Simulation summary

With PET-OMAD-S (machine-learned potential), we obtain for ordered Sn0.5Ge0.5 (space group P6_3/mmc) a volume of 23.6 Å^3/atom.

With DFT-PBEsol, we obtain for ordered Ga0.75Al0.25As (space group P3m1) a volume of 22.8 Å^3/atom.

Calculations on CdGeHfO6Zn (space group R3) with PET-OMat-S (machine-learned potential) yield a volume of 11.4 Å^3/atom.

Calculations on S4VZr (space group P-3m1) (+0.5% biaxial strain in the (0001) plane) with PBE+D3(BJ) yield a volume of 19.2 Å^3/atom.